Within r2SCAN, Cd₃V (space group No. 221) (uniaxial [110] strain of -1.5%) (remark: not the ground state) is found to have a V/N of 20 Å^3/atom.